Calculated properties

* SnCdSe2 in Pmmn: optPBE-vdW (remark: doubtful) imaginary refractive index (589 nm) 2.440